First-principles data

compound; theory; remark; result
P diffusion along the Σ5(210)[001] STGB in fcc Rh; PBEsol; the same calculation in r2SCAN missed its lab check; "ΔE_sub of P relative to the most stable P state there 0.13 eV; energy of the P_Rh–v_Rh pair above the most favourable P configuration there 1.31 eV; ΔE of the P interstitial or interstitialcy vs. the most stable P configuration there 0.00 eV"
P diffusion along the symmetrical [1-10] tilt boundary (Σ = 3, (112) boundary plane) in face-centred cubic Ir; r2SCAN; this method missed its lab check; "ΔE_sub of P relative to the most stable P state there 0.24 eV; energy of the P_Ir–v_Ir pair above the most favourable P configuration there 0.98 eV; ΔE of the P interstitial or interstitialcy vs. the most stable P configuration there 0.00 eV"